Calculated properties

Ni at the hcp Ru Σ7 (21-30)[0001] symmetric tilt GB, X_Ru substitutional at the GB, distance to GB plane 2.0 Å, one X atom per 0.61 nm²; r2SCAN meta-GGA (remark: this method missed its lab check); segregation energy from a substitutional site in bulk Ru (negative if bound): -0.37 eV